DFT results

Crystal; System; Functional; Remark; Energy of the heaped or upright form less the flat-lying form [eV]
5-atom Ag cluster on the TiN(111) surface terminated with a monolayer of NH substituting for the next N layer; no reaction with the surface; RPBE; "the same calculation in r2SCAN+rVV10 missed its lab check; a larger cell may hold a lower, longer shape; an idealized termination"; 0.51
a 5-atom Rh cluster on Pt(111); unreacted with the surface; RPBE; the same calculation in r2SCAN+rVV10 missed its lab check; 0.51
Ta_6/α-Al₂O₃(0001) (clean surface); no reaction with the surface; rev-vdW-DF2; "the same calculation in r2SCAN+rVV10 missed its lab check; the flat form isn't level"; -0.07
a 3-atom Cu cluster on Ge(100)-(2×1), with one H on each dimer atom; unreacted with the surface; PBEsol; "the same calculation in r2SCAN+rVV10 missed its lab check; rests on an intact structure that is metastable against reacting with the surface; the flat form isn't level"; 0.01
Sn_4 cluster adsorbed on Mo(110); no reaction with the surface; PBEsol; the same calculation in r2SCAN+rVV10 missed its lab check; 1.41
adsorbed bismuth cluster of 4 atoms on clean monoclinic HfO₂(1̄11); no reaction with the surface; rev-vdW-DF2; the same calculation in r2SCAN+rVV10 missed its lab check; -0.81
cluster of 5 Mo atoms on the bare TiC(100) surface; no reaction with the surface; r2SCAN+rVV10; "this method missed its lab check; the program warned about an electronic state"; -0.12
a 4-atom Rh cluster on β-Si3N4(10-10) with 4.5 NH2 and 4.5 NH per nm²; unreacted with the surface; rev-vdW-DF2; "the same calculation in r2SCAN+rVV10 missed its lab check; may include a change of the surface itself; an atom lies within the surface; a lower flat form between the capping groups may have been missed; the flat form isn't level"; -0.75